| Crystal | Symmetry | Case | Functional | Temperature of its mean structure's first change of symmetry in dynamics under a universal potential [K] |
|---|---|---|---|---|
| CdGe$_2$O$_5$ | P-1, no. 2 | temperature: 1600 | PET-MAD, by heating in classical dynamics | 350 |
| Ni5Ge3 | C2/c | temperature: 1600 | PET-MAD, by heating in classical dynamics | 150 |
| Ru$_2$Ge$_3$ | P-4c2, no. 116 | temperature: 1600 | PET-MAD, by heating in classical dynamics | 350 |